Calculated properties

## ZrRhCu2 in I4/mmm
r2SCAN meta-GGA results
worst-axis ρ0λ: 22.2 ×10⁻¹⁶ Ω m²

## Cr4Rh5Ir4 in I4/m
r2SCAN meta-GGA results
magnetization M: 0.00 Bohr magnetons per atom

## CaCuAu4Al2 in R-3m
r2SCAN meta-GGA results
formation energy from the elements: -0.45 eV per atom

## ordered NaSn0.5Ge0.5O2 in Pmn2_1
r2SCAN meta-GGA results
hole eff. mass (a direction): 0.41 m_e
hole mass along the b-axis: 1.7 m_e
effective hole mass along the crystallographic c axis: 36 m_e